First-principles data

HSE06 predicts that an ordinary Si-Si bond close to the interface of SiO2 with Si0.75Ge0.25(001) coherently strained to Si (Si0.75Ge0.25 side of interface 1, d = 1.5 Å) (remark: one site in one model; shallow levels aren't counted) has a sole stable charge state within the Si0.75Ge0.25 band gap of 0.00 e.